At the rev-vdW-DF2 level, the reaction 2 MoOF4(g) + 3/4 Si2H6(g) → Mo(s) + MoO2F2(g) + 3/2 SiF4(g) + 9/4 H2(g) (remark: this method missed its lab check, putting depositions too far uphill) shows an electronic energy change of the reaction, ΔE of -5.73 eV, a reaction free energy ΔG(T = 200 °C, pi = 1 bar for each gas) of -6.73 eV, a reaction free energy ΔG(T = 300 °C, pi = 1 bar for each gas) of -6.92 eV and a reaction free energy ΔG(T = 400 °C, pi = 1 bar for each gas) of -7.12 eV.

At the rev-vdW-DF2 level, the reaction Rh(CH2CHCHCH2)Cp(g) + 9 O2(g) → Rh(s) + 9 CO2(g) + 11/2 H2(g) (remark: this method missed its lab check, putting depositions too far uphill) shows an electronic energy change of the reaction, ΔE of -36.70 eV, a reaction free energy ΔG(T = 200 °C, pi = 1 bar for each gas) of -39.66 eV, a reaction free energy ΔG(T = 300 °C, pi = 1 bar for each gas) of -40.13 eV and a reaction free energy ΔG(T = 400 °C, pi = 1 bar for each gas) of -40.63 eV.

At the RPBE//rev-vdW-DF2 level, the reaction Ru(CH2CHCHCH2)(CO)3(g) + H2(g) → Ru(s) + 2 C2H4(g) + 3 CO(g) (remark: this method missed its lab check, putting depositions too far uphill) shows an electronic energy change of the reaction, ΔE of 2.22 eV, a reaction free energy ΔG(T = 200 °C, pi = 1 bar for each gas) of -0.11 eV, a reaction free energy ΔG(T = 300 °C, pi = 1 bar for each gas) of -0.58 eV and a reaction free energy ΔG(T = 400 °C, pi = 1 bar for each gas) of -1.04 eV.

According to optB88-vdW//rev-vdW-DF2, the reaction Ir(MeCp)(cod)(g) + 4/11 (CH3)3CNH2(g) → Ir(s) + 1.886 cod(g) + 4/11 HCN(g) (cod: 1,5-cyclooctadiene) (remark: this method missed its lab check, putting depositions too far uphill) has an electronic energy change of the reaction, ΔE of 0.72 eV, a reaction free energy ΔG(T = 200 °C, pi = 1 bar for each gas) of -0.04 eV, a reaction free energy ΔG(T = 300 °C, pi = 1 bar for each gas) of -0.19 eV and a reaction free energy ΔG(T = 400 °C, pi = 1 bar for each gas) of -0.35 eV.